formula, symmetry, case, functional, result
intermetallic Nb2Co3Ga, P63/mmc, -, r2SCAN meta-GGA, density 8.72 g/cm³; energy above competing phases 55 meV/atom; cohesive energy 5.20 eV/atom; states at Fermi level 0.70 per eV per atom
intermetallic Pd8Pb, I4/mmm, (301) surface, r2SCAN meta-GGA, adsorption energy of whole H2S in r2SCAN -0.78 eV